Simulation summary

According to HSE06 hybrid DFT, Rb3NbS2Te2 (Fmm2) has a calculated bandgap energy of 2.3 eV.